- hematophanite (Fe3Pb4O8Cl): r2SCAN+U hole mass (in the ab plane) 0.69 m_e